Task: estimate the DFT-PBEsol result for CaGaIrSn in #36.
Answer: density of electronic states g(E) within roughly 0.4 eV on either side of the Fermi level 0.452 states/eV per atom

Task: estimate the DFT (r2SCAN) result for a neutral N vacancy ($\mathrm{V_{N}}$) in C$_{3}$Hf$_{2}$NTi$_{2}$ in #166 (32-atom cell).
Answer: density of electronic states g(E) within roughly 0.4 eV on either side of the Fermi level 0.227 states/eV per atom

Task: estimate the DFT-PBEsol result for substitutional In on the Sn site ($\mathrm{In_{Sn}}$) in CoRhSnTi in #216 (1 in 8) (remark: not the ground state).
Answer: density of electronic states g(E) within roughly 0.4 eV on either side of the Fermi level 0.706 states/eV per atom, spin polarization ratio near the Fermi energy -7.69 %, net magnetic moment of the simulation cell (spin only) 13.9 Bohr magnetons and maximum local spin moment 1.265 Bohr magnetons

Task: estimate the GAM result for FeSn$_{2}$Zr$_{6}$ in #189.
Answer: density of electronic states g(E) within roughly 0.4 eV on either side of the Fermi level 0.998 states/eV per atom

Q: What does r2SCAN+D3(BJ) give for SbAsAg2Se4 in P2/m?
A: The density of electronic states g(E) within roughly 0.4 eV on either side of the Fermi level is 0.147 states/eV per atom and the energy relative to the composition-weighted average of SbAgSe$_{2}$ and AsAgSe$_{2}$ in their R$\bar{3}$m forms is 11.44 meV per atom.

Q: What does DFT-PBEsol give for Al$_{6}$Hf$_{5}$NbPd$_{4}$ in #38?
A: The density of electronic states g(E) within roughly 0.4 eV on either side of the Fermi level is 0.588 states/eV per atom.

Q: What does vdW-DF3-opt1 give for AgSr$_{8}$Zn in #65?
A: The density of electronic states g(E) within roughly 0.4 eV on either side of the Fermi level is 1.123 states/eV per atom.

Q: What does DFT-PBEsol give for AuSbSn$_{3}$ in #1?
A: The density of electronic states g(E) within roughly 0.4 eV on either side of the Fermi level is 0.450 states/eV per atom.

Q: What does HISS give for neutral C in an interstitial position ($\mathrm{C_{i}}$) in AgCu$_{7}$ in #65 (32-atom cell)?
A: The density of electronic states g(E) within roughly 0.4 eV on either side of the Fermi level is 0.214 states/eV per atom.

Q: What does DFT (r2SCAN) give for Ba6O5F in C2/m?
A: The density of electronic states g(E) within roughly 0.4 eV on either side of the Fermi level is 0.182 states/eV per atom.

Task: estimate the AM05 result for a neutral Zn interstitial in Ca3ZnAl3Sn2 in P31m (27-atom cell).
Answer: density of electronic states g(E) within roughly 0.4 eV on either side of the Fermi level 0.353 states/eV per atom

Task: estimate the hybrid DFT (HSE06) result for CuRh$_{3}$ in #139.
Answer: density of electronic states g(E) within roughly 0.4 eV on either side of the Fermi level 0.884 states/eV per atom